With transition-state theory on optB88-vdW//r2SCAN+rVV10, we obtain for triisobutylaluminium adsorbed on a full inhibitor layer of aniline (bound by aniline → C6H6N* + ½ H2; 5.4 per nm²), less one molecule per cell, on clean Cu(111) surface (surface cell area 1.48 nm²) (remark: not checked against measurements; with estimated vibrations) a log10 of the rate constant for non-dissociative desorption in s⁻¹ at 150 °C of 9.3, a log10 of the rate constant for non-dissociative desorption in s⁻¹ at 250 °C of 11.3 and a log10 of the rate constant for non-dissociative desorption in s⁻¹ at 350 °C of 12.6.